r2SCAN+rVV10 predicts that P63/mmc Ho(10-10) on Cmcm ZrSi2(021) has a work of separation of 3.36 J/m², a d$_{min}$ (film–substrate) of 2.79 Å and a work function difference (Ho minus ZrSi$_{2}$) of -1.38 eV.
DFT-r2SCAN gives the HfO$_{2}$/NbRe interface (remark: a learned potential made the glass; this method failed a lab check: effective work function on HfO₂) an eWF of 3.878 eV.